DFT results

* SmCrTeO6 (P-31c): HSE06 crystallographic density Dx 6.20 g/cm3, energy relative to competing phases -25 meV/atom